Calculated properties

## InCuTiCl₆ in P312, +1.5% biaxial strain in the (0001) plane
r2SCAN results
calculated direct band gap: 0.464 eV

## Ag₃In₅ in Cm
PET-MAD-S 1.6 (machine-learned potential) results
cell volume per atom: 22.1 Å³ per atom

## Co5Zn3 in Cmmm
MACE-MPA-0 (machine-learned potential) results
bulk modulus B0: 162 GPa

## PtNi₃Si₂ in P-6m2
PBEsol results
D(E) averaged from about 0.2 eV below to about 0.2 eV above EF: 0.555 states/eV per atom

## LaAgGa in P6₃/mmc
r2SCAN+D3(BJ) results
enthalpy of formation: -0.50 eV/atom

## Ag₂AsOF₅ in Imm2, +2% biaxial strain in the (001) plane
PBEsol results
cell volume per atom: 17.5 Å³ per atom

## zinc metasilicate (ZnSiO₃) in Amm2
PBEsol results
Hill shear modulus: 43.15 GPa
Hill Young's modulus EH: 114.4 GPa
Hill-averaged Poisson ratio: 0.325
polycrystalline longitudinal sound velocity: 6.808 km/s
transverse sound velocity vt of the polycrystalline aggregate: 3.463 km/s

## LaBiCu₂O₄ in P-3m1
LDA results
calculated bandgap energy: 1.05 eV